DFT results

crystal	space group	case	functional	remark	result
Cd5STe4	No. 8	-	HSE06@PBE	-	calculated band gap 0.9 eV
HfSnPtSe6	No. 156	Sn_Se^× center (site 5 of 6), supercell size: 36 atoms	HSE06	doubtful	net spin moment of the cell 0.492 μB; largest spin moment on one atom 0.044 μB
PdAgCuIn	No. 156	(11-20)-oriented surface, t_film = 6.1 Å	PBE	doubtful	density of states within about 0.2 eV of the Fermi level 0.384 states/eV per atom
ZrSn2S3Se3	No. 8	freestanding sheet, 1 ML	r2SCAN+D3(BJ)	doubtful	ionization energy 6.2 eV